Relaxed structures from a DFT study of an O vacancy near the interface of amorphous Al2O3 on amorphous SiO2

They can include metastable forms and reference structures, such as a clean host or a free molecule. Learned potentials proposed many of the starting structures, and made any amorphous part.

A reaction's end (Al52H2O147Si35), relaxed in HSE06:
236
Lattice="11 0 0 0 11 0 0 0 24.3453" pbc="T T T"
Al 2.375 8.432 0.049
Al 5.361 1.01 0.131
Al 2.502 2.913 0.148
O 2.88 6.345 0.211
Si 7.122 7.425 0.268
O 1.041 1.965 0.369
Si 8.887 5.16 0.429
O 4.176 8.726 0.354
O 4.079 2.165 0.511
Al 5.991 4.83 0.604
O 2.362 10.307 0.598
Al 0.857 0.23 0.762
Al 10.512 2.815 0.859
O 9.458 1.529 1.202
O 7.64 4.362 1.159
O 6.062 6.554 1.193
Al 9.848 7.763 1.239
O 8.093 8.314 1.261
Al 3.823 10.039 1.601
O 5.141 0.205 1.739
O 9.549 6.04 1.654
O 1.871 8.012 1.698
O 2.638 3.692 1.773
Al 2.389 6.334 1.941
O 5.433 4.108 2.087
Al 4.171 2.946 2.187
O 10.918 3.553 2.408
O 0.615 10.876 2.513
Al 8.509 1.274 2.583
O 10.527 8.531 2.601
Al 7.419 9.103 2.845
O 7.495 10.846 2.794
O 1.193 5.543 2.942
Al 5.44 6.79 2.932
Al 1.259 9.205 2.876
Al 7.13 4.117 3.012
Al 10.317 5.149 3.004
O 5.816 8.471 2.958
O 7.085 2.278 3.104
Al 1.521 3.7 3.196
O 3.693 6.449 3.187
O 3.065 9.902 3.172
Al 5.93 0.868 3.273
O 4.409 1.989 3.638
O 8.757 4.39 3.707
Al 0.317 0.886 3.93
O 1.643 2.019 3.915
O 6.364 5.613 3.931
O 9.601 1.375 3.979
O 8.408 8.398 4.089
O 10.178 6.27 4.337
Al 10.21 7.999 4.339
O 2.776 4.083 4.427
O 0.986 8.563 4.513
Al 3.859 10.315 4.678
O 5.547 10.845 4.697
Al 3.049 5.766 4.777
Al 3.151 2.354 4.995
Al 9.404 2.394 5.417
O 10.852 3.365 5.419
Al 9.155 5.193 5.37
O 0.245 10.901 5.455
O 2.987 0.551 5.603
O 3.574 8.826 5.59
O 4.411 5.736 5.837
Al 6.233 5.948 5.757
Al 7.907 8.217 5.798
O 8.013 6.39 6.017
Al 1.898 8.349 5.961
O 8.386 3.667 6.095
O 2.002 6.603 6.102
O 6.124 7.747 6.095
O 7.976 10.042 6.11
O 9.847 8.352 6.188
Al 6.502 0.029 6.253
Al 9.69 10.435 6.442
Al 1.589 0.162 6.588
O 6.595 1.676 6.584
O 9.512 1.244 6.73
O 3.519 2.987 6.684
O 10.331 5.503 6.753
Al 4.767 8.537 6.847
Al 10.972 3.928 7.049
O 6.094 4.604 7.018
Al 7.101 3.179 7.162
Al 4.335 4.57 7.279
O 1.67 9.523 7.34
O 5.618 9.99 7.303
Al 9.844 6.93 7.636
O 1.262 1.469 7.699
O 1.537 4.24 7.713
Al 1.835 5.958 7.8
O 10.066 10.492 8.193
Al 10.502 1.309 8.325
Al 2.532 2.818 8.252
O 10.118 3.101 8.39
O 3.514 5.88 8.35
O 3.953 8.685 8.408
O 0.51 6.995 8.482
O 8.772 8.111 8.52
O 8.733 5.688 8.758
O 7.331 3.316 8.967
O 4.239 3.634 8.97
Al 2.452 9.348 8.984
Al 5.61 9.617 9.079
Al 8.89 9.7 9.237
Al 8.965 4.039 9.351
Al 7.745 6.984 9.39
O 7.265 10.312 9.418
O 5.144 0.478 9.521
O 6.204 7.849 9.549
Al 5.796 3.674 9.844
O 2.491 10.864 9.876
O 1.962 2.694 9.951
Al 3.691 5.381 10.147
O 10.867 0.994 10.159
O 1.762 5.456 10.241
Al 0.715 6.898 10.266
Al 6.697 0.735 10.433
O 5.563 5.312 10.418
O 1.913 8.28 10.378
H 4.5 9.366 10.56
Al 1.589 1.187 10.786
O 8.335 1.26 10.825
O 9.517 9.866 10.831
Al 4.132 10.947 10.843
O 9.748 4.124 10.899
O 7.772 6.745 11.132
O 10.312 7.25 11.15
Si 9.657 0.412 11.171
O 5.935 2.49 11.151
O 3.995 6.954 11.162
Al 5.856 7.007 11.179
Al 1.541 3.908 11.28
O 3.333 4.15 11.698
Si 2.87 7.971 11.73
O 5.78 10.978 11.848
O 3.072 0.753 12.036
Si 9.06 7.06 12.125
O 0.977 2.277 12.184
O 7.604 4.027 12.342
Si 9.199 4.279 12.41
H 3.321 9.17 12.424
Si 6.432 3.015 12.643
O 0.862 4.791 12.647
O 10.148 0.611 12.694
O 1.867 7.203 12.712
O 5.991 7.854 12.726
O 9.312 5.754 13.034
O 8.585 8.218 13.138
Si 10.796 1.97 13.294
Si 3.702 3.987 13.288
Si 6.097 0.251 13.42
O 9.756 3.166 13.406
O 5.305 3.904 13.391
O 6.824 1.702 13.505
Si 1.571 5.852 13.586
Si 3.251 0.997 13.657
Si 7.086 8.437 13.749
O 3.154 2.586 13.914
O 6.952 10.05 14.012
O 4.66 0.388 14.139
O 3.01 5.22 14.083
O 2.146 0.141 14.449
O 0.177 1.694 14.828
O 0.637 6.339 14.78
O 6.971 7.769 15.218
Si 1.086 0.607 15.584
Si 10.962 6.508 16.215
O 0.274 10.362 16.16
O 10.349 7.992 16.426
O 9.778 5.432 16.462
O 1.861 1.327 16.777
Si 6.829 7.86 16.818
O 5.37 7.298 17.237
O 1.128 6.283 17.292
Si 10.684 9.336 17.255
O 7.065 9.433 17.27
O 7.773 6.748 17.517
O 8.131 1.2 17.576
O 1.708 3.746 17.675
Si 8.802 5.537 17.757
O 8.148 4.035 17.948
O 3.176 8.312 17.921
O 9.424 9.985 18.003
Si 7.944 10.599 18.038
Si 1.878 2.215 18.103
Si 1.844 5.238 18.266
O 3.4 5.689 18.294
Si 4.198 7.11 18.299
O 0.692 8.988 18.454
Si 7.987 2.531 18.565
O 3.304 1.998 18.835
O 9.699 6.086 18.999
Si 2.189 8.99 18.996
O 0.753 1.688 19.166
O 6.508 2.287 19.212
O 2.626 10.503 19.234
O 7.271 10.768 19.513
O 1.07 5.234 19.697
O 9.046 2.439 19.81
O 4.709 7.268 19.845
Si 3.325 0.778 19.901
Si 6.327 0.947 20.126
O 4.826 0.401 20.214
Si 10.634 5.743 20.279
O 2.336 8.12 20.355
Si 0.794 1.397 20.777
O 9.687 4.702 21.063
Si 3.666 7.525 21.067
O 2.375 1.216 21.162
Si 9.577 3.128 21.191
O 10.947 0.131 21.282
O 10.972 6.821 21.399
O 0.088 2.637 21.519
O 6.64 1.323 21.633
O 3.379 6.202 21.933
O 4.312 8.631 22.049
O 9.933 8.976 22.112
O 8.59 2.795 22.417
Si 10.104 10.513 22.534
Si 0.007 7.868 22.614
O 8.66 0.195 22.736
Si 7.717 1.493 22.804
O 1.517 8.347 22.927
O 2.499 4.074 23.258
Si 3.432 5.373 23.317
Si 5.05 9.159 23.352
O 5.118 10.729 23.375
O 6.461 8.377 23.531
O 4.962 4.921 23.616
O 7.992 6.238 23.899
O 10.839 10.527 23.951
O 10.476 7.374 24.058
O 6.884 1.733 24.161
O 9.981 4.169 24.233

A reaction's end (Al52O147Si35), relaxed in HSE06:
234
Lattice="11 0 0 0 11 0 0 0 24.3453" pbc="T T T"
Al 2.366 8.419 0.048
Al 5.352 1.01 0.124
Al 2.488 2.907 0.151
O 2.87 6.341 0.215
Si 7.109 7.416 0.269
O 1.031 1.953 0.375
Si 8.875 5.15 0.423
O 4.169 8.72 0.361
O 4.067 2.161 0.51
Al 5.981 4.824 0.6
O 2.355 10.299 0.598
Al 0.851 0.219 0.77
Al 10.501 2.805 0.859
O 9.441 1.524 1.203
O 7.629 4.354 1.157
O 6.045 6.548 1.192
Al 9.837 7.759 1.23
O 8.078 8.303 1.264
O 9.542 6.034 1.643
Al 3.812 10.033 1.603
O 5.13 0.2 1.732
O 1.853 8 1.696
O 2.625 3.69 1.775
Al 2.376 6.323 1.947
O 5.422 4.104 2.085
Al 4.158 2.944 2.185
O 10.906 3.544 2.405
O 0.607 10.859 2.517
Al 8.497 1.266 2.585
O 10.509 8.522 2.6
Al 7.403 9.094 2.845
O 7.481 10.838 2.791
O 1.176 5.533 2.945
Al 5.421 6.776 2.934
Al 1.246 9.187 2.88
Al 7.118 4.111 3.008
Al 10.306 5.144 2.996
O 5.801 8.457 2.971
O 7.072 2.27 3.103
Al 1.505 3.688 3.2
O 3.674 6.437 3.199
O 3.058 9.879 3.175
Al 5.914 0.862 3.263
O 4.4 1.984 3.632
O 8.747 4.382 3.697
Al 0.308 0.874 3.926
O 1.637 2.001 3.902
O 6.356 5.607 3.929
O 9.591 1.362 3.98
O 8.388 8.4 4.098
O 10.155 6.265 4.326
Al 10.189 7.992 4.336
O 2.753 4.069 4.435
O 0.971 8.539 4.516
Al 3.85 10.288 4.682
O 5.535 10.839 4.688
Al 3.028 5.749 4.798
Al 3.14 2.337 4.987
Al 9.411 2.386 5.414
O 10.864 3.344 5.407
Al 9.128 5.189 5.356
O 0.231 10.892 5.453
O 2.974 0.53 5.595
O 3.549 8.802 5.604
O 4.41 5.697 5.823
Al 6.22 5.935 5.76
Al 7.887 8.21 5.806
O 7.992 6.387 6.002
Al 1.867 8.316 5.971
O 8.374 3.648 6.074
O 7.964 10.036 6.124
Al 6.492 0.026 6.235
O 2.005 6.582 6.154
O 6.101 7.729 6.151
O 9.834 8.344 6.188
Al 9.682 10.435 6.445
Al 1.577 0.149 6.582
O 6.563 1.659 6.63
O 9.499 1.243 6.736
O 3.522 2.95 6.676
O 10.299 5.493 6.732
Al 4.719 8.514 6.872
Al 10.989 3.943 7.023
O 6.105 4.585 7.012
Al 7.112 3.163 7.167
Al 4.349 4.528 7.266
O 1.667 9.511 7.334
O 5.579 9.991 7.266
Al 9.841 6.927 7.626
O 1.266 1.447 7.709
O 1.559 4.226 7.684
Al 1.863 5.933 7.899
Al 2.532 2.8 8.25
O 10.094 10.497 8.19
Al 10.502 1.323 8.329
O 3.584 5.859 8.332
O 10.13 3.12 8.366
O 0.474 6.968 8.481
O 8.769 8.13 8.519
O 3.964 8.714 8.488
O 8.725 5.707 8.746
O 4.272 3.576 8.949
O 7.358 3.309 8.97
Al 2.399 9.362 8.988
Al 5.678 9.562 8.996
Al 8.908 9.724 9.23
Al 8.978 4.06 9.326
Al 7.758 7.003 9.398
O 7.277 10.368 9.352
O 6.22 7.885 9.589
Al 5.816 3.625 9.846
O 4.978 10.976 9.808
O 1.947 2.702 9.945
O 2.359 10.811 9.982
Al 3.735 5.396 10.132
O 1.794 5.456 10.101
O 10.782 1.063 10.183
Al 0.713 6.884 10.271
O 1.901 8.219 10.306
O 5.603 5.272 10.419
Al 6.582 0.559 10.585
Al 1.554 1.218 10.814
O 9.523 9.865 10.831
O 9.756 4.154 10.88
O 8.211 1.147 11.007
O 5.878 2.355 11.11
O 7.781 6.75 11.132
O 4.038 6.962 11.088
Si 9.62 0.408 11.216
Al 1.551 3.975 11.248
Al 5.875 6.967 11.204
O 10.332 7.249 11.195
Al 3.919 10.579 11.174
Si 3.048 8.189 11.592
O 3.343 4.168 11.663
O 5.697 10.808 12.018
O 3.006 0.774 12.132
Si 9.06 7.066 12.142
O 0.962 2.401 12.187
O 7.577 3.927 12.229
Si 9.148 4.276 12.371
O 0.969 5.095 12.502
Si 6.413 2.919 12.595
O 10.216 0.632 12.704
O 5.998 7.821 12.75
O 2.162 7.5 12.788
O 9.231 5.734 13.034
O 8.576 8.235 13.144
Si 10.801 2.023 13.299
O 5.311 3.846 13.33
Si 3.71 4.018 13.259
O 9.748 3.209 13.39
O 6.806 1.646 13.512
Si 1.722 6.085 13.507
Si 6.05 0.204 13.551
Si 3.217 1.056 13.74
Si 7.08 8.408 13.787
O 3.119 2.656 13.94
O 3.09 5.306 14.019
O 6.902 10.003 14.154
O 4.623 0.457 14.261
O 2.12 0.192 14.531
O 0.733 6.476 14.709
O 0.166 1.769 14.84
O 7.002 7.687 15.228
Si 1.026 0.659 15.624
Si 0.033 6.547 16.146
O 0.179 10.422 16.163
O 9.864 5.444 16.388
O 10.374 8.006 16.404
O 1.785 1.346 16.842
Si 6.886 7.815 16.827
O 1.188 6.308 17.236
O 5.431 7.282 17.275
Si 10.694 9.338 17.255
O 7.131 9.391 17.262
O 7.829 6.689 17.496
O 8.202 1.154 17.581
O 1.724 3.78 17.68
Si 8.891 5.5 17.694
O 8.26 3.986 17.888
O 3.269 8.37 17.953
Si 1.867 2.259 18.143
O 9.455 9.927 18.086
Si 7.984 10.559 18.055
Si 1.881 5.279 18.244
O 3.437 5.719 18.283
Si 4.248 7.13 18.323
O 0.761 8.986 18.396
Si 8.052 2.503 18.546
O 3.305 2.024 18.843
O 9.77 6.056 18.942
Si 2.23 9.014 19
O 0.759 1.766 19.236
O 6.559 2.278 19.172
O 2.599 10.536 19.291
O 7.271 10.749 19.507
O 1.131 5.291 19.688
O 9.075 2.428 19.823
Si 3.333 0.813 19.918
O 4.735 7.258 19.879
Si 6.345 0.95 20.099
O 4.838 0.418 20.179
Si 10.675 5.758 20.252
O 2.35 8.119 20.345
Si 0.819 1.423 20.834
O 9.742 4.705 21.032
Si 3.666 7.518 21.076
O 2.411 1.274 21.194
Si 9.578 3.142 21.202
O 0.024 0.114 21.314
O 10.956 6.857 21.367
O 6.639 1.322 21.611
O 0.059 2.612 21.607
O 3.362 6.198 21.939
O 4.294 8.628 22.064
O 9.913 8.998 22.116
O 8.528 2.871 22.393
Si 10.12 10.53 22.541
Si 10.986 7.88 22.604
O 8.704 0.276 22.705
Si 7.707 1.533 22.782
O 1.498 8.347 22.93
O 2.481 4.071 23.263
Si 3.417 5.367 23.321
Si 5.042 9.156 23.359
O 5.112 10.726 23.372
O 6.453 8.374 23.534
O 4.947 4.912 23.616
O 7.973 6.226 23.897
O 10.447 7.37 24.04
O 10.818 10.51 23.978
O 6.869 1.743 24.141
O 9.969 4.157 24.23
